Q: What does r2SCAN+U give for Ti7VSi8O28 [C2]?
A: The formation energy is -3.1 eV/atom.

Q: What does DFT-r2SCAN give for PrPt<sub>3</sub>Cu<sub>2</sub> [P6/mmm, #191] (remark: 4f levels left out)?
A: The calculated band gap is 0.0 eV.

Q: What does r2SCAN+rVV10 give for Sr<sub>9</sub>Sn<sub>3</sub>O<sub>2</sub> [P-3m1, #164]?
A: The volume is 30 Å³/atom.

Task: estimate the an optimally tuned hybrid (PBE-based, with a spin-orbit correction) result for HgZn<sub>2</sub>Te<sub>2</sub>Se [Cmc2<sub>1</sub>, #36].
Answer: calculated excess of the least direct gap over the band gap, by the optimally tuned hybrid 0.00 eV

Task: estimate the r2SCANh result for CsCu<sub>2</sub>VSe<sub>4</sub> [Ama2, #40].
Answer: volume 27 Å³/atom

Task: estimate the DFT-HSE06 result for Hf<sub>15</sub>NbO<sub>32</sub> [P1, #1].
Answer: calculated band gap 1.8 eV

Q: What does r2SCAN+rVV10 give for ZnBeO<sub>2</sub> [I-42d, #122]?
A: The shear modulus is 88 GPa and the Young's modulus is 228 GPa.

Q: What does r2SCAN+rVV10 give for Sc<sub>6</sub>O [R-3, #148]?
A: The density is 3.27 g/cm³, the energy above competing phases is 18 meV/atom, the cohesive energy is 4.94 eV/atom and the states at Fermi level is 0.69 per eV per atom.

Q: What does DFT-r2SCAN give for Pt<sub>5</sub>Cu<sub>4</sub> [I4/mmm, #139]?
A: The formation energy is -0.1 eV/atom.

Task: estimate the DFT-r2SCAN result for the (11-22) surface of α-Zr [P63/mmc].
Answer: surface energy 1.9 J/m2
When Zr (α (hcp), P63/mmc) is measured, the mean surface energy is 1.9 J/m².

Q: What does DFT-r2SCAN give for Pu2ZnBi4 [P-4m2]?
A: The volume is 29 Å³/atom.

Task: estimate the r2SCAN+rVV10 result for Pr<sub>4</sub>RuHg [F-43m, #216].
Answer: formation energy -0.3 eV/atom

Q: What does r2SCAN+rVV10 give for HoSbTe3 [R3m]?
A: The formation energy is -0.9 eV/atom.

Q: What does DFT-r2SCAN give for CrRh<sub>4</sub>Pt<sub>4</sub> [I4/mmm, #139]?
A: The largest atomic moment is 2.61 μB, the magnetisation is 0.04 T, the size of the spin polarisation at Fermi level is 16 % and the lead of parallel spins over the best other order is 66 meV per magnetic atom.

Q: What does r2SCAN+U give for Ba15Cu8CoO24 [P1]?
A: The density is 6.18 g/cm³ and the energy above competing phases is 44 meV/atom.

Q: What does DFT-PBEsol give for In<sub>2</sub>Bi [P6<sub>3</sub>/mmc, #194]?
A: The bulk modulus is 44 GPa.

Q: What does DFT-r2SCAN give for La<sub>2</sub>Mg<sub>3</sub>Sn<sub>4</sub> [Cmce, #64]?
A: The net magnetic moment is 0.0 μB/atom.

Q: What does r2SCAN+U give for corkite (PbFe<sub>3</sub>(PO<sub>4</sub>)(SO<sub>4</sub>)(OH)<sub>6</sub>)?
A: The calculated band gap is 2.7 eV.

Task: estimate the r2SCAN, against HSE06's band edges result for Co incorporated on the Al sublattice (Co<sub>Al</sub>) in YAl<sub>3</sub>N<sub>4</sub> [Cm, #8].
Answer: defect's donor level, below the conduction-band bottom 2.79 eV, defect's acceptor level, above the valence-band top 1.83 eV and defect's deepest level, from the nearer band edge 1.83 eV

Task: estimate the r2SCAN, against HSE06's band edges result for the Mg interstitial (Mg<sub>i</sub>) in ErVO<sub>4</sub> [I4<sub>1</sub>/a, #88] (remark: 4f levels left out).
Answer: defect's donor level, below the conduction-band bottom 0.42 eV and defect's deepest level, from the nearer band edge 1.66 eV

Task: estimate the DFT-PBEsol result for YGe3 [Cmcm].
Answer: formation energy -0.5 eV/atom

Task: estimate the DFT-HSE06 result for ZrMo2O8 [C2/c].
Answer: complexity factor of the electrons in HSE06 1, electron mass in HSE06, in the lightest direction 1.08 mₑ, electron mass in HSE06, in the heaviest direction 2.24 mₑ, least vertical distance from the electrons' band to the next, near its edge, in HSE06 0.27 eV, assured complexity factor of the electrons in HSE06 1 and assured density-of-states mass of the electrons in HSE06 1.66 mₑ

Task: estimate the r2SCAN+rVV10 result for Mn2GeC [P63/mmc].
Answer: calculated band gap 0.0 eV

Task: estimate the DFT-PBEsol result for Ni<sub>7</sub>Si [Fm-3m, #225].
Answer: volume 10 Å³/atom